AlRu (Pm-3m), freestanding (111) thin film (t = 3.01 nm), 35 atomic planes thick, aluminum outermost on each side; DFT (r2SCAN); relaxed interlayer spacing (layers 1 and 2 from the top) 0.653 Å; relaxed interlayer spacing (layers 2 and 3 from the top) 0.928 Å; relaxed interlayer spacing (layers 3 and 4 from the top) 0.865 Å
CoSi2 (Fm-3m), freestanding (111) thin film (t = 0.61 nm), 6 atomic planes, both surfaces ending in Si 0.77 Å above the adjacent Co plane as cut, ordered N overlayer adsorbed on the upper surface at a coverage of 8.2 atoms nm⁻²; DFT (r2SCAN) (remark: the adsorbed layer is unstable against desorbing as molecules); relaxed interlayer spacing (layers 1 and 2 from the top) 1.001 Å; relaxed interlayer spacing (layers 2 and 3 from the top) 0.840 Å; relaxed interlayer spacing (layers 3 and 4 from the top) 1.456 Å
Al2Cu (I4/mcm), freestanding (100) thin film (t = 2.9 nm), 29 atomic planes, both surfaces truncated at the Al plane 1.09 Å above the next Al plane; DFT (r2SCAN); relaxed interlayer spacing (layers 1 and 2 from the top) 0.852 Å; relaxed interlayer spacing (layers 2 and 3 from the top) 1.196 Å; relaxed interlayer spacing (layers 3 and 4 from the top) 0.814 Å
Cu (Fm-3m), freestanding (110) thin film (t = 0.88 nm), 7 monolayers; DFT (r2SCAN); relaxed interlayer spacing (layers 1 and 2 from the top) 1.141 Å; relaxed interlayer spacing (layers 2 and 3 from the top) 1.309 Å; relaxed interlayer spacing (layers 3 and 4 from the top) 1.257 Å
AlTi (P4/mmm), freestanding (001) thin film (t = 1.02 nm), 5 atomic monolayers, Al termination top and bottom, 4-atom cell indexing; DFT (r2SCAN); relaxed interlayer spacing (layers 1 and 2 from the top) 1.872 Å; relaxed interlayer spacing (layers 2 and 3 from the top) 2.052 Å; relaxed interlayer spacing (layers 3 and 4 from the top) 2.052 Å
CoSi (P213), freestanding (100) thin film (t = 0.66 nm), 12 atomic planes, top and bottom both Co/Si-terminated, each 0.87 Å from the next Co/Si layer inward as cut, ordered overlayer of 5.2 N adatoms per nm² on the upper surface; DFT (r2SCAN) (remark: magnetic here, unlike the bulk, perhaps spuriously); relaxed interlayer spacing (layers 1 and 2 from the top, negative as they have swapped) -0.106 Å; relaxed interlayer spacing (layers 2 and 3 from the top) 0.751 Å; relaxed interlayer spacing (layers 3 and 4 from the top) 0.200 Å
Ru (P63/mmc), free-standing 1.71 nm thick (0001) film, 8 atomic layers, with 7.9 O atoms/nm² adsorbed in an ordered layer on the top face; DFT (r2SCAN); relaxed interlayer spacing (layers 1 and 2 from the top) 2.119 Å; relaxed interlayer spacing (layers 2 and 3 from the top) 2.152 Å; relaxed interlayer spacing (layers 3 and 4 from the top) 2.132 Å
Al (Fm-3m), freestanding (110) thin film (t = 1.13 nm), 8 monolayers; DFT (r2SCAN); relaxed interlayer spacing (layers 1 and 2 from the top) 1.323 Å; relaxed interlayer spacing (layers 2 and 3 from the top) 1.459 Å; relaxed interlayer spacing (layers 3 and 4 from the top) 1.402 Å
Nb (Im-3m), freestanding (100) thin film (t = 1.16 nm), 7 monolayers; DFT (r2SCAN); relaxed interlayer spacing (layers 1 and 2 from the top) 1.447 Å; relaxed interlayer spacing (layers 2 and 3 from the top) 1.676 Å; relaxed interlayer spacing (layers 3 and 4 from the top) 1.668 Å
TiSi2 (Fddd), free-standing 0.41 nm thick (010) film, with a the shortest axis and c the longest, 6 atomic layers, both faces Si-terminated and cut 0.72 Å above the next Ti layer; DFT (r2SCAN) (remark: partly reconstructed from the ideal cut); relaxed interlayer spacing (layers 1 and 2 from the top) 0.700 Å; relaxed interlayer spacing (layers 2 and 3 from the top) 0.538 Å; relaxed interlayer spacing (layers 3 and 4 from the top) 0.029 Å
Ag (Fm-3m), freestanding (100) thin film (t = 1.85 nm), 9 monolayers; DFT (r2SCAN); relaxed interlayer spacing (layers 1 and 2 from the top) 2.008 Å; relaxed interlayer spacing (layers 2 and 3 from the top) 2.062 Å; relaxed interlayer spacing (layers 3 and 4 from the top) 2.064 Å
Mo (Im-3m), free-standing 1.78 nm thick (110) film, 8 atomic layers, with 7.1 F atoms/nm² adsorbed in an ordered layer on the top face; DFT (r2SCAN); relaxed interlayer spacing (layers 1 and 2 from the top) 2.182 Å; relaxed interlayer spacing (layers 2 and 3 from the top) 2.243 Å; relaxed interlayer spacing (layers 3 and 4 from the top) 2.231 Å
Ir (Fm-3m), free-standing 1.35 nm thick (100) film, 7 atomic layers; DFT (r2SCAN); relaxed interlayer spacing (layers 1 and 2 from the top) 1.822 Å; relaxed interlayer spacing (layers 2 and 3 from the top) 1.941 Å; relaxed interlayer spacing (layers 3 and 4 from the top) 1.928 Å
NbAs (I41md), freestanding (001) thin film (t = 0.59 nm), 4 atomic layers thick, inequivalent surfaces, Nb-terminated top covered by an ordered nitrogen overlayer at 8.3 atoms nm⁻²; DFT (r2SCAN); relaxed interlayer spacing (layers 1 and 2 from the top) 1.227 Å; relaxed interlayer spacing (layers 2 and 3 from the top) 1.930 Å; relaxed interlayer spacing (layers 3 and 4 from the top) 0.984 Å
AlNi (Pm-3m), freestanding (110) thin film (t = 3.04 nm), 15 atomic layers thick, top surface covered by an ordered nitrogen overlayer at 8.6 atoms nm⁻²; DFT (r2SCAN) (remark: the adsorbed layer is unstable against desorbing as molecules); relaxed interlayer spacing (layers 1 and 2 from the top) 2.111 Å; relaxed interlayer spacing (layers 2 and 3 from the top) 2.033 Å; relaxed interlayer spacing (layers 3 and 4 from the top) 2.023 Å
Rh (Fm-3m), freestanding (111) thin film (t = 0.88 nm), 4 monolayers; DFT (r2SCAN); relaxed interlayer spacing (layers 1 and 2 from the top) 2.163 Å; relaxed interlayer spacing (layers 2 and 3 from the top) 2.159 Å; relaxed interlayer spacing (layers 3 and 4 from the top) 2.163 Å
AlMo3 (Pm-3n), freestanding (100) thin film (t = 0.68 nm), 5 atomic layers thick, with two Al/Mo-terminated surfaces; DFT (r2SCAN) (remark: magnetic here, unlike the bulk, perhaps spuriously); relaxed interlayer spacing (layers 1 and 2 from the top) 1.064 Å; relaxed interlayer spacing (layers 2 and 3 from the top) 1.313 Å; relaxed interlayer spacing (layers 3 and 4 from the top) 1.313 Å
Pt (Fm-3m), freestanding (111) thin film (t = 1.81 nm), 8 monolayers; DFT (PBEsol); relaxed interlayer spacing (layers 1 and 2 from the top) 2.279 Å; relaxed interlayer spacing (layers 2 and 3 from the top) 2.248 Å; relaxed interlayer spacing (layers 3 and 4 from the top) 2.251 Å
Pd2Si (P-62m), freestanding (10-10) thin film (t = 0.56 nm), atomic layers: 7, termination: Pd on Si (both surfaces), as-cut outer layer spacing: 0.34 Å; DFT (r2SCAN); relaxed interlayer spacing (layers 1 and 2 from the top) 0.289 Å; relaxed interlayer spacing (layers 2 and 3 from the top) 0.250 Å; relaxed interlayer spacing (layers 3 and 4 from the top) 1.531 Å
Ru2Si (Pnma), freestanding (001) thin film (t = 0.99 nm), atomic layers: 16, termination: Si on Ru (both surfaces), as-cut outer layer spacing: 0.24 Å; DFT (r2SCAN); relaxed interlayer spacing (layers 1 and 2 from the top) 0.106 Å; relaxed interlayer spacing (layers 2 and 3 from the top) 0.846 Å; relaxed interlayer spacing (layers 3 and 4 from the top) 0.355 Å
CoAl (Pm-3m), free-standing 0.42 nm thick (100) film, 3 atomic layers, both faces Al-terminated; DFT (PBEsol); relaxed interlayer spacing (layers 1 and 2 from the top) 1.391 Å; relaxed interlayer spacing (layers 2 and 3 from the top) 1.391 Å
AlRh (Pm-3m), freestanding (111) thin film (t = 1.8 nm), 21 atomic planes thick, aluminum outermost on each side; DFT (r2SCAN); relaxed interlayer spacing (layers 1 and 2 from the top) 0.864 Å; relaxed interlayer spacing (layers 2 and 3 from the top) 0.631 Å; relaxed interlayer spacing (layers 3 and 4 from the top) 1.076 Å
PtSi (Pnma), freestanding (010) thin film (t = 0.9 nm), 5 monolayers; DFT (r2SCAN); relaxed interlayer spacing (layers 1 and 2 from the top) 1.676 Å; relaxed interlayer spacing (layers 2 and 3 from the top) 1.815 Å; relaxed interlayer spacing (layers 3 and 4 from the top) 1.815 Å
ZrN (Fm-3m), free-standing 0.46 nm thick (100) film, 2 atomic layers; DFT (r2SCAN); relaxed interlayer spacing (layers 1 and 2 from the top) 2.231 Å
ScAl3 (Pm-3m), freestanding (110) thin film (t = 0.72 nm), 5 atomic layers, Al-terminated on both sides, ordered F adlayer of 4.2 atoms/nm² on the top surface; DFT (r2SCAN); relaxed interlayer spacing (layers 1 and 2 from the top) 1.395 Å; relaxed interlayer spacing (layers 2 and 3 from the top) 1.481 Å; relaxed interlayer spacing (layers 3 and 4 from the top) 1.509 Å
Co (Fm-3m), freestanding (110) thin film (t = 0.49 nm), 4 monolayers; DFT (PBEsol); relaxed interlayer spacing (layers 1 and 2 from the top) 1.043 Å; relaxed interlayer spacing (layers 2 and 3 from the top) 1.327 Å; relaxed interlayer spacing (layers 3 and 4 from the top) 1.043 Å
TaN (P-6m2), freestanding (10-10) thin film (t = 0.51 nm), 4-atomic-layer slab, asymmetrically terminated, topmost layer Ta; DFT (r2SCAN); relaxed interlayer spacing (layers 1 and 2 from the top) 0.866 Å; relaxed interlayer spacing (layers 2 and 3 from the top) 1.728 Å; relaxed interlayer spacing (layers 3 and 4 from the top) 0.622 Å
WSi2 (I4/mmm), freestanding (001) thin film (t = 1.95 nm), atomic layers: 15, termination: Si on W (both surfaces), as-cut outer layer spacing: 1.29 Å; DFT (r2SCAN); relaxed interlayer spacing (layers 1 and 2 from the top) 1.250 Å; relaxed interlayer spacing (layers 2 and 3 from the top) 1.265 Å; relaxed interlayer spacing (layers 3 and 4 from the top) 1.293 Å
MoSi2 (I4/mmm), freestanding (110) thin film (t = 0.68 nm), 3 atomic layers thick, top surface covered by an ordered nitrogen overlayer at 5.6 atoms nm⁻²; DFT (r2SCAN); relaxed interlayer spacing (layers 1 and 2 from the top) 2.217 Å; relaxed interlayer spacing (layers 2 and 3 from the top) 2.232 Å
Mo3Si (Pm-3n), freestanding (100) thin film (t = 0.43 nm), 3 atomic layers thick, with two Mo/Si-terminated surfaces; DFT (r2SCAN) (remark: magnetic here, unlike the bulk, perhaps spuriously); relaxed interlayer spacing (layers 1 and 2 from the top) 1.132 Å; relaxed interlayer spacing (layers 2 and 3 from the top) 1.132 Å
MoP (P-6m2), freestanding (0001) thin film (t = 1.75 nm), 11 atomic layers, Mo-terminated on both sides, ordered H adlayer of 5.5 atoms/nm² on the top surface; DFT (r2SCAN); relaxed interlayer spacing (layers 1 and 2 from the top) 1.460 Å; relaxed interlayer spacing (layers 2 and 3 from the top) 1.642 Å; relaxed interlayer spacing (layers 3 and 4 from the top) 1.591 Å
Al3Ti (I4/mmm), free-standing 0.46 nm thick (112) film, D022 structure, 2 atomic layers; DFT (r2SCAN) (remark: magnetic here, unlike the bulk, perhaps spuriously); relaxed interlayer spacing (layers 1 and 2 from the top) 2.240 Å